orthorhombic ZrLa (space group Pbcm) was studied in r2SCAN meta-GGA, where its number of 5d electrons per lanthanum atom in filled states equals 2.4, its lanthanum 5d band centre (filled states only, Fermi level at zero) equals -1.17 eV, its number of 4f electrons per lanthanum atom in filled states equals 0.1, its lanthanum 4f band centre (filled states only, Fermi level at zero) equals -0.75 eV, its number of 4d electrons per zirconium atom in filled states equals 3.0 and its zirconium 4d band centre (filled states only, Fermi level at zero) equals -1.24 eV.
orthorhombic In$_{2}$IrMg (space group Cmcm) was studied in r2SCAN meta-GGA, where its ω$_{p}$ equals 4.84 eV, its RMS Fermi velocity equals 7.11 ×10⁵ m/s, its ρλ equals 15.7 ×10⁻¹⁶ Ω m², its plasma frequency along the direction where it is lowest equals 2.92 eV, its maximum plasma frequency equals 6.11 eV and its ρ × λ (best axis) equals 10.0 ×10⁻¹⁶ Ω m².